DFT results

r2SCAN with HSE06 band edges predicts that Zn_{C} in 4H-SiC (on the 2b site with 4 Si neighbours at a mean 1.88 Å, in the growth that favours it most, with chemical potentials relative to the elements of 0 eV for Zn and -0.59 eV for C) (remark: an unsure finite-size correction; not checked against measurements) has a ΔEf(q = +4) with the Fermi energy at the VBM of 3.15 eV and a ΔEf(q = +3) with the Fermi energy at the VBM of 3.40 eV. scalar-relativistic CCSD(T) predicts that a pair of neutral F and Mo atoms in vacuum (lowest electronic state found, relative to the separate atoms) (remark: not checked against measurements) has an interaction energy at a separation of 0.7 Å of 234.1 eV, an interaction energy at a separation of 0.8 Å of 132.1 eV, an interaction energy at a separation of 0.9 Å of 76.81 eV, an interaction energy at a separation of 1 Å of 45.57 eV, an interaction energy at a separation of 1.1 Å of 26.56 eV and an interaction energy at a separation of 1.2 Å of 14.56 eV. DFT (r2SCAN) predicts that polar orthorhombic (Pca21) HfO2 with Lu on 3.12% of the cation sites and Ta on 3.12% of the cation sites (stress-free, one quasi-random Hf30LuTaO64 cell, uniform polarization reversal with the polar and spacer layers swapping roles) (remark: not checked against measurements; another path to the same state is lower) has a ferroelectric switching barrier of 59.7 meV per formula unit. PBEsol ΔSCF on HSE06 geometries gives an O atom (bonded to 2 Al at 1.78 to 1.90 Å and 1 In at 2.05 Å; 4.7 Å from the defect's centre; 1.4 Å into the amorphous Al2O3 from the interface) at an O vacancy (charge 0; 4.5 Å into the amorphous Al2O3 from the interface) in a stack of Al₂O₃/In₀.₅Ga₀.₅As(001) stack (cation-terminated substrate) (remark: atoms' shifts narrowly missed their lab check; one small model of the interface; the alloy is an ordered stand-in) a defect-induced shift in the O 1s binding energy of the same atom of -0.02 eV, an O 1s initial-state shift referenced to the same atom without the defect of 0.00 eV and a core-hole screening contribution to the O 1s shift with respect to the same atom in the absence of the defect of -0.02 eV. r2SCAN+rVV10 predicts that a (110) superlattice of perovskite SrTiO3 and CaHfO3 (1 and 1 cation planes in turn, stress-free, space group Ccc2) (remark: not checked against measurements) has an oxygen character of the valence-band-edge states of 0.94, a proportion of the conduction band edge derived from titanium states of 0.75 and a proportion of the conduction band edge derived from hafnium states of 0.16. r2SCAN-D4//ωB97X-D3(BJ) gives the gas-phase dissociative ionization e⁻ + GaF3(SMe2) → GaF2(SMe2)⁺ + F + 2 e⁻ (remark: not checked against measurements) a 0 K thermochemical threshold energy of 12.37 eV. PBE0-D3(BJ)//ωB97X-D3(BJ) gives the gas-phase dissociative electron attachment e⁻ + NH2Br → NHBr⁻ (as loosely held pieces) + H (remark: not checked against measurements) a 0 K thermochemical threshold energy of 2.29 eV. rev-vdW-DF2//r2SCAN+rVV10 gives the reaction [C11H19O2]* + HfCl4 → Cl* + [C11H19O2]HfCl3* at a full inhibitor layer of 2,2,6,6-tetramethyl-3,5-heptanedione (enol) (bound by Hthd + OH* → C11H19O2* + H2O; 1.7 per nm²) on amorphous HfO₂ with 6.7 OH per 100 Å² of surface (1.19 nm² cell) (remark: not checked against measurements; in the adsorbed product the ligand only bridges to the surface; one patch of a glass that a learned potential made) an energy change of reaction from isolated reactants to adsorbed products of -0.68 eV. HSE06 + Boltzmann transport with a constant relaxation time gives A15 Zr₃Au (r2SCAN structure) (remark: the same calculation in r2SCAN missed its lab check on Hall coefficients for a constant mean free path; the mean Hall coefficient's sign depends on the scattering that is assumed) an ordinary Hall coefficient for ωcτ ≪ 1 at 295 K (RH < 0 for electrons) of -1.28 ×10⁻¹⁰ m³/C. transition-state theory on RPBE//r2SCAN+rVV10 predicts that the reaction F* + H* → HF(g) (recombinative desorption) at the two atoms of one dimer (Si-F and Ge-H) on otherwise clean Si(001)-2×1 (2.36 nm² cell) (remark: r2SCAN+rVV10 missed its lab check on barriers; the products lie above the transition state) has a log₁₀ k at 400 °C (barrier crossing, k in s⁻¹) of -3.0, a log₁₀ k at 600 °C (barrier crossing, k in s⁻¹) of 0.7, a log₁₀ k at 800 °C (barrier crossing, k in s⁻¹) of 3.1 and a log₁₀ k at 1000 °C (barrier crossing, k in s⁻¹) of 4.7. PBE0-D3(BJ)//ωB97X-D3(BJ) gives gaseous Ru(PhEt)⁻ (quartet, anion of: (ethylbenzene)ruthenium) (remark: the doublet is spin-contaminated, so the true gap may differ much) an Eel(doublet) − Eel(quartet) of 0.35 eV. scalar-relativistic r2SCAN predicts that an isolated pair of neutral Fe and Te atoms (lowest electronic state found, head-on collision, by centre-of-mass energy) (remark: not checked against measurements) has a distance of closest approach at 1000 eV of 0.618 Å and a distance of closest approach at 3000 eV of 0.4441 Å. r2SCAN+rVV10 predicts that polar o-Hf₀.₂₅Zr₀.₇₅O₂ with 6.25% of the cations replaced by Ce (stress-free, one quasi-random Zr23Hf7Ce2O64 cell, uniform polarization reversal with the polar and spacer layers swapping roles) has a mean anion displacement relative to the cations of 0.560 Å and a mean effective charge of an anion over its switching displacement of -1.96 e. r2SCAN-D4/SMD//B3LYP-D4 gives the aqueous Si(OSiH₃)₂F-OSiH₃ + HCl reaction (Si–O cleavage, SiO₂ cluster model) (3 further explicit waters, etchant at 1 mol/L, its parts already together, associative path) (remark: this method missed its lab check) a G_rel of the reactant complex (RC) at 25 °C, with the infinitely separated reactants set to zero of 29.3 kJ/mol, a ΔG(INT) vs. separated reactants (adduct, 25 °C) of 79.4 kJ/mol, a ΔG_TS2 (Si-O breaking + H transfer, T = 25 °C, relative to the free reactants) of 100.0 kJ/mol and a ΔG(separated reactants → product complex) at 25 °C of 84.6 kJ/mol. RPBE on r2SCAN geometries predicts that Ru_i in amorphous Ta₄₀W₃₅Si₂₅ (relaxed from the largest voids, mean over sites) (remark: the same calculation in r2SCAN missed its lab check; a learned potential made the glass; other atoms move most in some hops; the glass settled further at some sites; single hops understate the barrier to diffusion) has an activation energy of the lowest-barrier elementary jump of 1.30 eV and an E_sol at the TS of the minimum-barrier hop (vs. bulk Ru) of 1.28 eV. r2SCAN-D4//ωB97X-D3(BJ) gives the gas-phase dissociative ionization e⁻ + ZrF3Cl → ZrF3 + Cl⁺ + 2 e⁻ (remark: not checked against measurements) a 0 K thermochemical threshold energy of 18.15 eV.